{"formula": "BrF3 adsorbed on α-cristobalite SiO2(101) with 4.9 × 10¹⁴ single silanols per cm²", "case": "intact molecule, surface coverage 0.61 nm^-2", "xc": "r2SCAN+rVV10", "shortest Br-O bond length between adsorbate and surface [angstrom]": 2.37, "O-H(surf)···F hydrogen bond length (shortest, H···F) [angstrom]": 1.77, "largest change in d(Br–F) from the free to the adsorbed molecule [angstrom]": 0.125}
{"formula": "orthorhombic YF3", "sg": "Pnma", "case": "Ag on Y's site", "xc": "HSE06", "remark": "this charge state isn't settled", "Ag–F nearest-neighbour bond length for charge -4 [angstrom]": 2.41, "displacement of Ag from the lattice site in charge state -4 [angstrom]": 0.98}